- a-InGaZnO4 obtained at a quenching rate of 3 K ps⁻¹, O atom (bonded to 2 In and 2 Zn at 2.02 to 2.19 Å), defect-free, quenched sample 2: HSE06 on r²SCAN geometries (remark: such values missed their lab check; a learned potential made the glass) ¹⁷O quadrupolar coupling constant C_Q -3.09 MHz